Simulation summary

| Compound | Symmetry | System | Functional | Result |
|---|---|---|---|---|
| PtIn₂ | Fm-3m | biaxial ε∥ = -2.4%, (111) plane | LAK | electronic DOS in a window of about ±0.2 eV centered on the Fermi energy 0.377 states/eV per atom; average Fermi velocity 11.35 10⁵ m/s; total energy per atom referenced to zero strain 10.04 meV atom⁻¹; average in-plane stress (tensile positive) -2.840 GPa |
| ZrVB₄ | Immm | - | r2SCAN+SOC | electronic DOS in a window of about ±0.2 eV centered on the Fermi energy 0.380 states/eV per atom |